- CeCoGe₃ (space group Fmm2, no. 42): LDA average DOS within approximately ±0.4 eV of the Fermi level 2.119 states/eV per atom
- Lu₂HfN₃ (space group P-3m1, no. 164): SOGGA11 average DOS within approximately ±0.4 eV of the Fermi level 0.169 states/eV per atom